Calculated properties

We ran r2SCAN+rVV10 on Ge-substituted ZrO2 (monoclinic, P21/c) with a Ge cation fraction of 6.25% (clamped to the polar phase's (001) plane at -2% biaxial strain, in its own lowest orientation, one quasi-random Zr30Ge2O64 cell) (remark: not checked against measurements) and found that its smallest pseudocubic lattice constant is 4.941 Å, its intermediate edge length of the pseudocubic cell is 5.190 Å and its longest pseudocubic lattice parameter is 5.364 Å.
We ran PBEsol on Si:ZrO2 in the antipolar Pbca phase, 6.25 cation% Si (clamped to the polar phase's (111) plane at -2% biaxial strain, in its own lowest orientation, one quasi-random Zr30Si2O64 cell) (remark: not checked against measurements) and found that its smallest pseudocubic lattice constant is 4.994 Å, its intermediate edge length of the pseudocubic cell is 5.058 Å and its longest pseudocubic lattice parameter is 5.190 Å.
We ran r2SCAN+rVV10 on antipolar Pbca ZrO2 doped with 6.25 cat.% Ce that successively fills adjacent cation planes perpendicular to the b axis of the polar phase (stress-free, Zr30Ce2O64 cell) and found that its smallest pseudocubic lattice constant is 5.061 Å, its intermediate edge length of the pseudocubic cell is 5.106 Å and its longest pseudocubic lattice parameter is 5.279 Å.
We ran r2SCAN+rVV10 on aluminum-doped HfO2, monoclinic P21/c polymorph, 12.5% cation-site substitution, 3.12% of O sites vacant as compensation (stress-free, one quasi-random Hf28Al4O62 cell) (remark: not checked against measurements) and found that its smallest pseudocubic lattice constant is 5.023 Å, its intermediate edge length of the pseudocubic cell is 5.143 Å and its longest pseudocubic lattice parameter is 5.202 Å.
When the tetragonal P42/nmc phase of HfO2 with La on 6.25% of the cation sublattice, 1.56% of O sites vacant for charge compensation and a further 3.12% vacant without compensation (stress-free, one quasi-random Hf30La2O61 cell) is calculated with r²SCAN (remark: not checked against measurements; the tetragonal cell is distorted, and is tetragonal only on average), the smallest pseudocubic lattice constant is 5.120 Å, the intermediate edge length of the pseudocubic cell is 5.125 Å and the longest pseudocubic lattice parameter is 5.166 Å.
We ran LDA on tetragonal (P42/nmc) ZrO2:Ba with Ba at a cation-site fraction of 6.25% and compensating V_O at an O-site fraction of 3.12% (clamped to the polar phase's (111) plane at 0% biaxial strain, in its own lowest orientation, one quasi-random Zr30Ba2O62 cell) (remark: not checked against measurements; the tetragonal cell is distorted, and is tetragonal only on average) and found that its smallest pseudocubic lattice constant is 5.070 Å, its intermediate edge length of the pseudocubic cell is 5.097 Å and its longest pseudocubic lattice parameter is 5.136 Å.
When Si-substituted HfO2 (monoclinic, P21/c) with a Si cation fraction of 12.5% (stress-free, one quasi-random Hf28Si4O64 cell) is calculated with LDA (remark: not checked against measurements; the monoclinic phase is strongly distorted), the smallest pseudocubic lattice constant is 5.016 Å, the intermediate edge length of the pseudocubic cell is 5.027 Å and the longest pseudocubic lattice parameter is 5.250 Å.
We ran r2SCAN+rVV10 on Al-doped antipolar orthorhombic Pbca Hf0.5Zr0.5O2 with 6.25% Al on the cation sites and 1.56% charge-compensating O vacancies on the O sites (clamped to the polar phase's (001) plane at 0% biaxial strain, in its own lowest orientation, one quasi-random Hf15Zr15Al2O63 cell) (remark: not checked against measurements) and found that its smallest pseudocubic lattice constant is 5.000 Å, its intermediate edge length of the pseudocubic cell is 5.019 Å and its longest pseudocubic lattice parameter is 5.240 Å.
We ran PBEsol on antipolar orthorhombic (Pbca) HfO2 with Y on 6.25% of the cation sites and Ta on 6.25% of the cation sites (stress-free, one quasi-random Hf28Y2Ta2O64 cell) (remark: not checked against measurements) and found that its smallest pseudocubic lattice constant is 5.003 Å, its intermediate edge length of the pseudocubic cell is 5.057 Å and its longest pseudocubic lattice parameter is 5.223 Å.
We ran PBEsol on Si:HfO2 in the antipolar Pbca phase, 6.25 cation% Si (stress-free, one quasi-random Hf30Si2O64 cell) (remark: not checked against measurements) and found that its smallest pseudocubic lattice constant is 4.975 Å, its intermediate edge length of the pseudocubic cell is 5.041 Å and its longest pseudocubic lattice parameter is 5.179 Å.
When manganese-doped Hf0.5Zr0.5O2, monoclinic P21/c polymorph, 9.38% cation-site substitution, 4.69% of O sites vacant as compensation (stress-free, one quasi-random Zr15Hf14Mn3O61 cell) is calculated with HSE06 (remark: not checked against measurements), the smallest pseudocubic lattice constant is 5.154 Å, the intermediate edge length of the pseudocubic cell is 5.155 Å and the longest pseudocubic lattice parameter is 5.309 Å.
We ran r²SCAN on Gd-doped antipolar orthorhombic Pbca Hf0.5Zr0.5O2 with 6.25% Gd on the cation sites and 1.56% charge-compensating O vacancies on the O sites (clamped to the polar phase's (111) plane at -2% biaxial strain, in its own lowest orientation, one quasi-random Hf15Zr15Gd2O63 cell) (remark: not checked against measurements) and found that its smallest pseudocubic lattice constant is 5.011 Å, its intermediate edge length of the pseudocubic cell is 5.076 Å and its longest pseudocubic lattice parameter is 5.232 Å.
When Hf0.5Zr0.5O2 in space group Pca2₁ (No. 29) (clamped to the polar phase's (111) plane at -3% biaxial strain, in its own lowest orientation, one quasi-random Hf16Zr16O64 cell) is calculated with LDA (remark: not checked against measurements), the smallest pseudocubic lattice constant is 4.953 Å, the intermediate edge length of the pseudocubic cell is 4.963 Å and the longest pseudocubic lattice parameter is 5.127 Å.
We ran r2SCAN+rVV10 on tetragonal (P42/nmc) Hf0.5Zr0.5O2:La with La at a cation-site fraction of 12.5% and compensating V_O at an O-site fraction of 3.12% (clamped to the polar phase's (001) plane at 0% biaxial strain, in its own lowest orientation, one quasi-random Hf14Zr14La4O62 cell) (remark: not checked against measurements; the tetragonal cell is distorted, and is tetragonal only on average) and found that its smallest pseudocubic lattice constant is 5.112 Å, its intermediate edge length of the pseudocubic cell is 5.153 Å and its longest pseudocubic lattice parameter is 5.287 Å.
When Ti-substituted Hf0.5Zr0.5O2 (monoclinic, P21/c) with a Ti cation fraction of 3.12% (stress-free, one quasi-random Zr16Hf15TiO64 cell) is calculated with r2SCAN+rVV10 (remark: not checked against measurements), the smallest pseudocubic lattice constant is 5.100 Å, the intermediate edge length of the pseudocubic cell is 5.199 Å and the longest pseudocubic lattice parameter is 5.270 Å.
When tetragonal (P42/nmc) HfO2 with Ni on 6.25% of the cation sites and compensating vacancies on 3.12% of the O sites (stress-free, one quasi-random Hf30Ni2O62 cell) is calculated with PBEsol (remark: not checked against measurements; the tetragonal cell is distorted, and is tetragonal only on average), the smallest pseudocubic lattice constant is 5.048 Å, the intermediate edge length of the pseudocubic cell is 5.057 Å and the longest pseudocubic lattice parameter is 5.128 Å.